Computed values

When a neutral vacancy on the O sublattice (V_O) in NbCu6O8 (space group I422, #97) (O-rich) is calculated with r2SCAN, the formation energy is 1.33 eV.

When a neutral vacancy on the O sublattice (V_O) in CaTiB2O6 (space group R-3, #148) (O-rich) is calculated with r2SCAN, the formation energy is 6.43 eV.

We ran r2SCAN on a neutral vacancy on the Sb sublattice (V_Sb) in half-Heusler RhTiSb (Sb-rich) and found that its formation energy is 5.26 eV.

We ran r2SCAN on a neutral O vacancy in La2ZnO4 (space group Cmce) (O-rich) and found that its formation energy is 5.05 eV.

When a neutral vacancy on the Te sublattice (V_Te) in Ag2TeSe (space group Cm, #8) (Te-rich) is calculated with r²SCAN+rVV10, the formation energy is 0.38 eV.

When a neutral vacancy on the Pd sublattice (V_Pd) in Pd3AgS4 (space group P42/m, #84) (Pd-rich) is calculated with r²SCAN+rVV10, the formation energy is 2.41 eV.

When a neutral vacancy on the O sublattice (V_O) in CrO3 (space group Ama2, #40) (O-rich) is calculated with r2SCAN, the formation energy is 0.90 eV.

When a neutral vacancy on the O sublattice (V_O) in MgAg2GeO4 (space group Pc, #7) (O-rich) is calculated with r2SCAN, the formation energy is 3.15 eV.

When a neutral vacancy on the Se sublattice (V_Se) in In2Ba4Te2Se5 (space group P4/mbm, #127) (Se-rich) is calculated with r²SCAN+rVV10, the formation energy is 2.44 eV.

We ran r2SCAN on a neutral vacancy on the Cu sublattice (V_Cu) in Cu4Te3Se (space group Pmm2, #25) (Cu-rich) and found that its formation energy is 0.29 eV.

When a neutral vacancy on the Sn sublattice (V_Sn) in Sn3AuBa (space group I4mm, #107) (Sn-rich) is calculated with r2SCAN, the formation energy is 0.75 eV.

When a neutral vacancy on the Ho sublattice (V_Ho) in Pt2HoSi2 (space group P4/nmm, #129) (Ho-rich) is calculated with r2SCAN, the formation energy is 4.35 eV.

We ran r2SCAN on a neutral vacancy on the Cu sublattice (V_Cu) in Cu2GeTe3 (space group Imm2, #44) (Cu-rich) and found that its formation energy is 0.28 eV.

When a neutral vacancy on the Cu sublattice (V_Cu) in CdCu2GeSe4 (space group Pmn21, #31) (Cu-rich) is calculated with r2SCAN, the formation energy is 0.20 eV.

We ran r2SCAN on a neutral vacancy on the Cu sublattice (V_Cu) in Cu4BaS4 (space group P-3m1, #164) (Cu-rich) and found that its formation energy is -0.62 eV.

We ran r²SCAN+U on a neutral vacancy on the Fe sublattice (V_Fe) in rhombohedral FeBiO3 (Fe-rich) and found that its formation energy is 6.39 eV.

When a neutral vacancy on the O sublattice (V_O) in PdBa2O3 (space group Immm, #71) (O-rich) is calculated with r2SCAN, the formation energy is 3.23 eV.

When a neutral vacancy on the Ti sublattice (V_Ti) in Re2WTi (space group Fm-3m, #225) (Ti-rich) is calculated with LDA, the formation energy is 4.45 eV.

When a neutral vacancy on the O sublattice (V_O) in NiZnGeO4 (space group Pnma, #62) (O-rich) is calculated with r²SCAN+U, the formation energy is 3.86 eV.

When a neutral vacancy on the Ga sublattice (V_Ga) in GaInAu2 (space group P21/m, #11) (Ga-rich) is calculated with r²SCAN+rVV10, the formation energy is 0.85 eV.

When a neutral vacancy on the Cu sublattice (V_Cu) in CdCu2SiTeS3 (space group Cm, #8) (Cu-rich) is calculated with r2SCAN, the formation energy is 0.29 eV.

We ran r2SCAN on a neutral vacancy on the Al sublattice (V_Al) in AlGa7As8 (space group F-43m, #216) (Al-rich) and found that its formation energy is 4.16 eV.

When a neutral Cd vacancy in MgCdZn2S4 (space group I-4) (Cd-rich) is calculated with r²SCAN+rVV10, the formation energy is 4.52 eV.